DFT (PBE) gives a neutral K vacancy in K$_{2}$As$_{2}$SnS$_{6}$ (P$\bar{3}$) (33-atom cell, from the pure elements) an E$_{f}$ of 3.19 eV. r2SCAN meta-GGA predicts that ordered Si$_{0.25}$Ge$_{0.75}$ (P$\bar{4}$m2) has a ρ$_{calc}$ of 4.607 g/cm3, a mean nearest-neighbor separation of 2.424 angstrom, a mean separation ⟨d⟩ between silicon and its 4 closest neighbors of 2.415 angstrom and a mean separation ⟨d⟩ between germanium and its 4 closest neighbors of 2.439 angstrom. DFT-LDA gives ordered SiSe$_{0.5}$S$_{1.5}$ (Cm) a direction-averaged hole mass m$_{h}$ (harmonic mean) of 1.512 m_e and a highest Γ-point phonon frequency of the simulation cell of 602.0 cm⁻¹. In the lab, bulk Sb2Se3 (orthorhombic, Pnma) shows a band gap of 1.2 eV (0 K, approximate). HSE06@PBE gives a two-dimensional (2D) nanosheet of Sb$_{2}$Se$_{3}$ (Pnma) (2 layers) a calculated bandgap of 1.19 eV. PET-OMAD-S (machine-learned potential) gives a neutral Ge vacancy (site 4 of 9) in ordered Ge$_{0.9}$Sn$_{0.1}$ (R3m) (30-atom cell, Sn-rich) an E$_{f}$ of 2.29 eV. PBE+SOC gives a (100) film of Sn (about 12 Å thick) (remark: doubtful: the k-mesh, or the interpolation on it, may be too coarse) an average DOS within approximately ±0.2 eV of the Fermi level of 0.454 states/eV per atom. MACE-MPA-0+D3(BJ) (machine-learned potential) predicts that Zn$_{2}$MgO$_{3}$ (010) (Imm2) (14.5 Å film) has a specific surface energy of 1.28 J/m2. Experiment gives CrTe (NiAs type, P63/mmc) an ordered moment of 2.45 μB (for Cr). BLYP predicts that NaCl-type CrTe has an average DOS within approximately ±0.2 eV of the Fermi level of 0.449 states/eV per atom, a ⟨v$_{F}$⟩ of 6.793 10⁵ m/s, a spin polarization near the Fermi level of 85.38 % and a largest on-site spin moment of 3.715 μB. DFT (PBE) gives ZnMgSi$_{2}$N$_{4}$ (P2$_{1}$) a length of lattice vector a of 5.291 angstrom, a cell length b of 5.059 angstrom and a lattice parameter c of 6.397 angstrom. DFT (PBEsol) predicts that Ga3Al2P3As2 (Imm2) has an average volume per atom of 21.2 A^3/atom. As measured, undoped SiC (4H, P63mc) has a band gap of 3.3 eV (indirect). DFT-LDA gives a neutral C antisite on the Si site (site 2 of 2) in 4H-SiC (under -0.75% of biaxial strain in the (0001) plane, 32-atom cell) a calculated widest gap in the density of states around E$_{F}$ of 1.524 eV and a calculated HOMO-LUMO energy gap ΔE$_{HL}$ of 1.524 eV. r2SCAN meta-GGA gives AlRhTh (10$\bar{1}$0) (P$\bar{6}$2m) (18.4 Å film) a workfunction of 2.84 eV. r²SCAN+rVV10 gives Ta6SnPb (Pm-3) an average volume per atom of 18.7 A^3/atom. vdW-DF-C09 gives a neutral Al vacancy (site 1 of 6) in Al$_{6}$P$_{5}$As (P3m1) (48-atom cell) (remark: doubtful: the moment doesn't fit the electron count, so bands are partly filled on this k-mesh) a net spin magnetic moment per cell of 1.203 μB and a largest on-site spin moment of 0.410 μB. DFT (PBE) predicts that Cu$_{2}$Ni (100) (C2/m) (7.6 Å film) has a mean nearest-neighbor separation of 2.451 angstrom, a film thickness measured between the outermost atomic centers of 6.244 angstrom and a smallest interatomic separation of 2.395 angstrom. vdW-DF predicts that a Sn atom occupying an In lattice site (site 2 of 5) in AlIn$_{5}$As$_{6}$ (P1) (1 in 10) (remark: doubtful: it includes the strain energy of another functional's geometry) has a substitutional energy of 0.62 eV.